Simulation summary

Calculations on ZrWMo$_{2}$N$_{4}$ [P2/m, monoclinic] (under 1.5 GPa pressure) with DFT (r2SCAN) yield a longest distance from Mo to its first shell of neighbours of 2.225 Å and a change in volume of -0.445 %. With DFT (r2SCAN), we obtain for Tl$_{3}$AsSe$_{2}$S [Cm, monoclinic] (+1.6% strain applied along the [001] axis) a volume of 29.6 Å³/atom. With DFT-LDA, we obtain for Cu$_{2}$GaAlO$_{4}$ [P-3m1, trigonal] a computed smallest direct gap of 2.296 eV. Calculations on MoReSe4 [Cm] with PBE+D3(BJ) yield a density of states within about 0.2 eV of the Fermi level of 0.414 states/eV per atom. Calculations on AgBiCl$_{4}$ [C2/m, monoclinic] with PBE+D3(BJ) yield a formation energy of -0.88 eV/atom. Calculations on Li$_{2}$IrO$_{3}$ [C2/m, monoclinic] (ε = +3% along [001], all other strain components zero) with DFT (PBEsol) yield a net magnetic moment of 0.17 μB/atom. With GW (G0W0 from PBEsol), we obtain for ZnTe [F-43m] (+2.4% biaxial strain in the (001) plane, other dimensions held) a computed smallest direct gap of 1.580 eV. In experiments on unstrained ZnTe (cubic, F-43m), the band gap is 2.26 eV (300 K). With DFT (PBEsol), we obtain for MnNiSe$_{2}$ [P-3m1, trigonal] (under 2.5 GPa pressure) a computed band gap of 0.00 eV. With DFT (r2SCAN), we obtain for AlBNAs [R3m] (-1.5% biaxial strain in the (0001) plane) an energy relative to the unstrained cell of 7.641 meV/atom and a mean in-plane stress, positive in tension of -6.729 GPa. Calculations on Al2AsPO8 [P222] (-2.4% biaxial strain in the (100) plane, other dimensions held) with optB88-vdW (remark: doubtful) yield a hole mass (harmonic mean over directions) of 4.410 m_e. Calculations on MgCdZn$_{2}$S$_{4}$ [P3m1, trigonal] (under biaxial strain of +0.5% in the (0001) plane) with MACE-MPA-0 (machine-learned potential) yield a volume of 22.6 Å³/atom. Calculations on a sheet of HfTiS2Se2 (+1.6% biaxial strain in its plane) with DFT (PBEsol) yield an ionization energy of 5.55 eV.